| compound | case | theory | distance from the Er atom to its nearest neighbour, F (charge +1) [Å] | displacement of the Er atom from the lattice site (charge +1) [Å] | distance from the Er atom to its nearest neighbour, F (charge 0) [Å] | displacement of the Er atom from the lattice site (charge 0) [Å] |
|---|---|---|---|---|---|---|
| rhombohedral AlF<sub>3</sub> | Er incorporated on the Al sublattice (Er<sub>Al</sub>) | r2SCAN | 2.07 | 0.06 | 2.10 | 0.00 |